Simulation summary

| compound | symmetry | system | theory | result |
|---|---|---|---|---|
| tetragonal Hf2Au | I4/mmm | (001) in-plane biaxial strain of +4.5%, no out-of-plane cell relaxation | WC | density of states within about 0.2 eV of the Fermi level 0.462 states/eV per atom; mean Fermi velocity 3.980 10⁵ m/s; energy relative to the unstrained cell 72.62 meV/atom; mean in-plane stress, positive in tension 11.68 GPa |
| trigonal ScLuO3 | P3m1 | +1.6% (0001) biaxial strain | MS2 | calculated smallest direct gap 4.219 eV |
| orthorhombic La2Ni5Cu5 | Amm2 | - | PBE | longest distance from Ni to its first shell of neighbours 3.010 Å |
| tetragonal ordered CsCl0.5Br0.5 | P4/mmm | - | HSE06@PBE | calculated band gap 5.56 eV |
| Zr4Cu4HgGe | Cmmm | -0.5% biaxial strain in the (010) plane | PBEsol | density of states within about 0.2 eV of the Fermi level 0.760 states/eV per atom; energy relative to the unstrained cell 0.527 meV/atom; mean in-plane stress, positive in tension -0.996 GPa |
| HfSe2 | - | sheet, -0.8% biaxial strain in its plane | PBE | calculated band gap 0.58 eV |
| monoclinic ordered Si0.5Ge0.5 | P21/m | -2% (001) biaxial strain | Tersoff (force field) | energy relative to the unstrained cell 10.51 meV/atom; mean in-plane stress, positive in tension -4.066 GPa |
| Hf2MoN3 | Immm | - | PBE | volume 11.2 Å³/atom |